Computed values

[HSE] HfO2 [Pca21], N on O's site next to interstitial H, charge -1, spin 1/2, on the O site with 3 Hf at a mean 2.10 Å, about C1 symmetry, nucleus: O with 1 H at 2.00 Å and 4 Hf at 2.12 to 2.24 Å, 2.21 Å from the atom with the most spin (remark: this charge is never the stable one; the electron may be partly the host's own): isotropic hyperfine parameter a for ¹⁷O = -12.2 MHz, ¹⁷O dipolar hyperfine coupling T (A∥ = a_iso + 2T) = -5.79 MHz, Voronoi spin population of the atom = 0.086 electrons, integrated s spin density inside the atomic PAW sphere = 0.001 electrons, p-projected spin magnetization within the atom's PAW sphere = 0.019 electrons
[PBEsol on HSE06 geometries] corundum (aluminum oxide), carbon–magnesium complex (CAl–MgAl), charge -1, spin 1/2, about C1 symmetry, nucleus: O with 1 C at 1.41 Å and 3 Al at 1.95 to 2.13 Å, 1.41 Å from the atom with the most spin: isotropic hyperfine parameter a for ¹⁷O = -31.2 MHz, ¹⁷O dipolar hyperfine coupling T (A∥ = a_iso + 2T) = -10.4 MHz, CQ(¹⁷O) = -8.34 MHz, Voronoi spin population of the atom = 0.059 electrons
[DD-PBE0 on HSE06 geometries] monoclinic ZrO2 [P21/c], Cl on O's site next to Ge on Zr's site, charge 0, spin 1/2, on the O site with 3 Zr at a mean 2.09 Å, about C1 symmetry, nucleus: O with 1 Ge at 1.86 Å and 3 Zr at 2.15 to 2.29 Å, 1.86 Å from the atom with the most spin (remark: this charge is never the stable one): isotropic hyperfine parameter a for ¹⁷O = -47.7 MHz, ¹⁷O dipolar hyperfine coupling T (A∥ = a_iso + 2T) = -9.04 MHz, CQ(¹⁷O) = -3.51 MHz, Voronoi spin population of the atom = 0.058 electrons
[r2SCAN on HSE06 geometries] ordered Hf₀.₅Zr₀.₅O₂ [Pc, #7], gallium–nitrogen complex (GaHf–NO), polar orthorhombic phase, Hf and Zr in alternate (001) planes, charge +3, spin 1/2, on the O site with 1 Hf and 2 Zr at a mean 2.11 Å, about C1 symmetry, nucleus: O with 1 Ga at 1.88 Å, 2 Zr at 2.17 to 2.27 Å and 1 Hf at 2.25 Å, 2.83 Å from the atom with the most spin (remark: in a test radical the isotropic part was over 25% off the all-electron value): isotropic hyperfine parameter a for ¹⁷O = -3.18 MHz, ¹⁷O dipolar hyperfine coupling T (A∥ = a_iso + 2T) = -2.38 MHz